Calculated properties

With LDA, we obtain for the neutral Ca vacancy in CaB$_2$SnO$_6$ (space group #148) (40-site supercell, all Δμ = 0 relative to the elemental phases) (remark: doubtful: it includes the strain energy of another functional's geometry) a formation energy of 12.0 eV. With r2SCAN+D3(BJ), we obtain for a neutral O vacancy (3-fold site) in KLa2TaO6 (space group R3) (30-atom cell, from the pure elements) (remark: doubtful: the cell isn't fully relaxed) a formation energy of 6.6 eV. With r2SCAN+D3(BJ), we obtain for a neutral Cu-on-Te antisite in YCu$_2$Bi$_2$Te$_2$O$_4$ (space group #139) (33-site supercell, all Δμ = 0 relative to the elemental phases) a formation energy of 2.6 eV. Calculations on a neutral Co vacancy in MoCoP (space group Pnma) (24-atom cell, from the pure elements) with HSE (remark: doubtful: it includes the strain energy of another functional's geometry) yield a formation energy of 1.2 eV. Calculations on a neutral N interstitial in Ba2ScP2 (space group C2/c) (30-atom cell, from the pure elements) with GGA-PBEsol yield a formation energy of -1.1 eV. With GGA-PBEsol, we obtain for the neutral Ga vacancy (next to 1 N) in Ga$_2$AlN$_2$P (space group #156) (24-site supercell, all Δμ = 0 relative to the elemental phases) a formation energy of 0.7 eV. With r²SCAN, we obtain for a neutral In-on-Pt antisite in Pt$_3$In$_8$Ga (space group #221) (24-site supercell, all Δμ = 0 relative to the elemental phases) a formation energy of 2.2 eV. Calculations on the neutral Pd vacancy (site 3 of 5) in PtPd$_{12}$Bi$_3$ (space group #123) (32-site supercell, all Δμ = 0 relative to the elemental phases) with SevenNet-l3i5 (machine-learned potential) yield a formation energy of 0.6 eV.